Computed values

We ran DFT-PBEsol on trigonal ordered In0.5Ga0.5N (P3m1) (-1% biaxial strain in the (0001) plane) and found that its volume is 13 Å³/atom.